Computed values

Q: What does r2SCAN on HSE06 geometries give for Ga on As's site next to Ga on As's site in zinc-blende GaAs (F-43m) (charge -1, spin 1/2, about C1 symmetry, nucleus: As with 4 Ga at 2.45 to 2.49 Å, 4.14 Å from the atom with the most spin) (remark: sensitive to the k-mesh; the isotropic part lacks core polarization; in a test radical the isotropic part was over 25% off the all-electron value)?
A: The isotropic ⁷⁵As hyperfine coupling a is 33.9 MHz and the axial ⁷⁵As hyperfine coupling b (A∥ = a + 2b) is 16.3 MHz.